Simulation summary

crystal	space group	theory	remark	excess enthalpy over a mechanical mixture of Pmm2 Pb4SSe2Te and Pmm2 Sn4SSe2Te [meV atom⁻¹]
Sn2Pb2SSe2Te	Pmm2, No. 25	GGA-PBEsol	doubtful: the cell and its end members may not have kept one structure	9.751